Computed values

[DFT-r2SCAN] Bi4Cu2Mg2Ba3 [P-3m1]: ρ = 6.665 g/cc, avg. NN distance rNN = 3.045 Å, cell parameter a = 4.786 Å, c-axis lattice parameter = 17.88 Å, Bi-site bond distance averaged over the first neighbor shell = 2.860 Å
[DFT-r2SCAN] Ni6Ti4ScMg [I4/mmm], -1.6% uniaxial strain along [110]: DOS within ~0.4 eV of EF = 0.924 states/eV per atom, elastic strain energy = 1.145 meV/atom, uniaxial stress (+ tensile, − compressive) = -1.698 GPa
[PBE0] Ag3P11 [Cm], -4.5% biaxial strain in the (001) plane: computed band gap = 1.99 eV
[r²SCAN+D3(BJ)] As4Se2S3 [C2/c] (remark: doubtful): imaginary refractive index (589 nm) = 0.896
[DFT-r2SCAN] Cd3Ru2Y [P6/mmm], at 15 GPa: volume per atom = 17.9 A^3/atom
[DFT-r2SCAN] Sn4AlAg3La2 [P-4m2]: volume per atom = 24.6 A^3/atom
[DFT (LDA)] Ni4Co2FeMn [Pmm2], -4.5% biaxial strain in the (001) plane, other dimensions held: DOS within ~0.2 eV of EF = 1.214 states/eV per atom, spin polarisation in the vicinity of the Fermi level = 12.97 %, largest on-site spin moment = 2.638 μB
[DFT-r2SCAN] LuLa6Se8 [Fm-3m]: volume per atom = 29.7 A^3/atom
[PET-OMat-S+D3(BJ) (machine-learned potential)] ordered BeSiP1.5As0.5 [Fmm2], P1 order with 67% unlike pairs: volume per atom = 16.8 A^3/atom
[DFT-PBEsol] PdNiPt5Si2 [I-4m2], +1% biaxial strain in the (001) plane: computed band gap = 0.00 eV
[DFT-r2SCAN] ordered Ga0.5Al2.5P2N [Cm]: volume per atom = 16.6 A^3/atom
[DFT-PBEsol] Ir2Co3Rh [Pmm2] (remark: doubtful: two programs disagree under PBEsol): magnetic moment per atom = 0.75 μB/atom